With PBE+D3(BJ), we obtain for a 2D sheet of chromium silicon telluride (R-3) (1L nanosheet) a formation energy of -0.08 eV per atom.
With DFT-PBEsol, we obtain for a 2D sheet of MoW2TeS2Se3 (remark: doubtful) an ionization energy of 5.42 eV.
Experiment gives In0.5Al0.5N (alloy, wurtzite, P63mc) an optical gap of 2.56 eV (film, sputtered on sapphire, degenerate n-type 10^20-10^21 cm-3, Burstein-Moss shifted). Calculations on an ordered In0.5Al0.5N(100) slab (Pna21) (14.3-Å-thick slab) with DFT (LDA) yield a calculated band gap of 1.10 eV.
Calculations on SnGeBi4Te8 (C2/m) with rVV10 yield a hole mass (harmonic mean over directions) of 0.101 m_e.